Computed values

PBE0-D3(BJ) on r2SCAN+rVV10 geometries predicts that one Cl2 molecule in amorphous Si28B6P4O75 (BPSG, 3 B : 2 P : 14 Si) (at the bottleneck of one simulation cell, in a ring of 6 Si, 1 B, 1 P and 8 O atoms, centered 1.83 Å from the nearest atom of the unperturbed glass, shortest contact Cl–O 2.69 Å) (remark: not checked against measurements; the glass is a bond-switching model; a lower path may be missing) has a permeation energy barrier ΔE_perm (top of the easiest pathway through the glass, with the free gas as zero) of 1.52 eV and an Ea for diffusion (highest transition state on the easiest route through the glass vs. the most stable site) of 1.71 eV.
LAK on r2SCAN geometries gives a Ga atom (bonded to 4 O; to 5 O without the defect; 2.58 Å from the defect) at an O vacancy (charge +2; the missing O was bonded to 2 In, 1 Ga and 1 Zn; nearest metals Zn at 2.0 Å, In at 2.4 Å, Ga at 2.6 Å, In at 2.8 Å and Zn at 3.2 Å) in amorphous InGaZnO4 (cooled at 3 K/ps) (remark: such values missed their lab check; a learned potential made the glass) a C_Q (e²qQ/h) of ⁷¹Ga of 27.5 MHz.
r2SCAN+rVV10 predicts that one H2O molecule in amorphous SiO2 of low density (at one cell's bottleneck, centred 3.02 Å from the nearest atom of the undisturbed glass, closest contact H to O 2.19 Å) (remark: not checked against measurements; the glass is a bond-switching model; what the saddle joins is unconfirmed; a lower path may be missing; the top is approximate, as no saddle converged) has a permeation energy barrier ΔE_perm (top of the easiest pathway through the glass, with the free gas as zero) of -0.27 eV, an Ea for diffusion (highest transition state on the easiest route through the glass vs. the most stable site) of 0.21 eV and a ΔZPE (permeation barrier) of 0.06 eV.
PBE0-D3(BJ)//ωB97X-D3(BJ) predicts that the dissociative attachment process e + OsO2F2 → F + OsO2F⁻ in the gas phase (remark: not checked against measurements) has a 0 K thermochemical limit for the reaction of 0.86 eV.
r2SCAN gives V on Ta's site in amorphous Ta4N5 (mean over sites) (remark: not checked against measurements; a learned potential made the glass; some hops differ from the host atom's; sites were chosen for an easy hop of the host's atom) a binding energy to a neighboring Ta vacancy (positive = attractive) of -0.28 eV and an excess activation energy of vacancy-mediated hopping over Ta's own (hop barrier difference less vacancy binding) of -0.05 eV.
HSE06+rVV10 on r2SCAN+rVV10 geometries predicts that single Ga atom on freestanding 1H-MoS2 monolayer with two adjacent S column vacancies (four S atoms missing) (remark: the same calculation in r2SCAN+rVV10 missed its lab check) has a maximum binding energy over all sites, relative to the free atom (positive = bound) of 3.07 eV, a penetration transition-state energy vs. free atom of -2.13 eV, an energy at the global minimum site vs. adatom on the pristine sheet of -1.56 eV and an energy difference between the penetration transition state and an adatom on the pristine sheet, positive if the transition state is higher of -0.62 eV.
r2SCAN+rVV10+SOC predicts that the Sn-vacancy defect in suspended monolayer SnSe with the puckered, black-phosphorus-like structure (remark: a shallow level, mostly set by the cell's size; depends on the cell's size; one charge is never the lowest in HSE06 (negative U); such values missed their lab check) has a charge-state transition level (-1/-2) referenced to the VBM of 0.56 eV, a charge-state transition level (-1/-2) under the CBM of 0.74 eV and a vacuum-referenced (-1/-2) charge transition level of -4.08 eV.
ωB97X-D3(BJ) gives gaseous WF5(NEtMe)⁺ (doublet, cation of: (ethylmethylamido)pentafluorotungsten) (remark: the ion is at best metastable) a highest Hirshfeld-partitioned spin population at a single F center of 0.01 and a Hirshfeld ρ_spin(NEtMe) of 0.93.